{"compound": "Rb5OIBr2", "space_group": "Immm", "method": "r²SCAN+rVV10", "elastic constant (C11) [GPa]": 34.6, "elastic constant (C12) [GPa]": 6.6, "elastic constant (C13) [GPa]": 7.3, "elastic constant (C22) [GPa]": 21.4, "elastic constant (C23) [GPa]": 11.6, "elastic constant (C33) [GPa]": 35.4}
{"compound": "Sn3BiAs4", "space_group": "Cmmm", "method": "r²SCAN+rVV10", "elastic constant (C44) [GPa]": 26.7, "elastic constant (C55) [GPa]": 66.0, "elastic constant (C66) [GPa]": 27.2}
{"compound": "Sc2AlCrS6", "space_group": "R3, No. 146", "method": "r2SCAN meta-GGA", "elastic constant (C15) [GPa]": -5.1}
{"compound": "CaRh6Ge3Sb", "space_group": "P-6m2", "method": "r2SCAN meta-GGA", "elastic constant (C11) [GPa]": 268, "elastic constant (C12) [GPa]": 129, "elastic constant (C13) [GPa]": 138, "elastic constant (C33) [GPa]": 234, "elastic constant (C44) [GPa]": 81.6}
{"compound": "TiCoNiIr", "space_group": "Pmmm, No. 47", "method": "r2SCAN meta-GGA", "elastic constant (C44) [GPa]": 148, "elastic constant (C55) [GPa]": 173, "elastic constant (C66) [GPa]": 147}
{"compound": "TiCoRhCu", "space_group": "Pmmm, No. 47", "method": "r2SCAN meta-GGA", "elastic constant (C44) [GPa]": 128, "elastic constant (C55) [GPa]": 147, "elastic constant (C66) [GPa]": 122}
{"compound": "Rh3AuAl4", "space_group": "P4/mmm, No. 123", "method": "r2SCAN meta-GGA", "elastic constant (C11) [GPa]": 310, "elastic constant (C12) [GPa]": 135, "elastic constant (C13) [GPa]": 147, "elastic constant (C33) [GPa]": 243, "elastic constant (C44) [GPa]": 89.9, "elastic constant (C66) [GPa]": 97.8}
{"compound": "CoRhAs", "space_group": "Pnma, No. 62", "method": "r2SCAN meta-GGA", "elastic constant (C44) [GPa]": 71.4, "elastic constant (C55) [GPa]": 47.3, "elastic constant (C66) [GPa]": 82.3}
{"compound": "LaAlGeO5", "space_group": "C2/c, No. 15", "method": "r2SCAN meta-GGA", "remark": "elastically unstable", "elastic constant (C46) [GPa]": 26.1}
{"compound": "Ti2Au2C", "space_group": "R-3m", "method": "r2SCAN meta-GGA", "elastic constant (C11) [GPa]": 243, "elastic constant (C12) [GPa]": 104, "elastic constant (C13) [GPa]": 111, "elastic constant (C33) [GPa]": 268, "elastic constant (C44) [GPa]": 59.0, "elastic constant (C14) [GPa]": 14.2}
{"compound": "TiNbCu4", "space_group": "Immm", "method": "r2SCAN meta-GGA", "elastic constant (C11) [GPa]": 295, "elastic constant (C12) [GPa]": 90.5, "elastic constant (C13) [GPa]": 117, "elastic constant (C22) [GPa]": 304, "elastic constant (C23) [GPa]": 92.6, "elastic constant (C33) [GPa]": 295}
{"compound": "SrCaMnTiO6", "space_group": "P21, No. 4", "method": "r²SCAN+U", "elastic constant (C46) [GPa]": 3.9}